- In2GeSTe2 (I4mm), (110) surface plane, 8.9 Å film: LDA (remark: doubtful: the cell's symmetry or starting geometry may have kept it from a lower structure) E_vac − EF 4.6 eV